First-principles data

formula; symmetry; method; colour CIELAB (L*); colour CIELAB (a*); colour CIELAB (b*); colour CIELAB (C*)
Ba2CuIn7; P-4m2; DFT-r2SCAN; 80; 2; -3; 4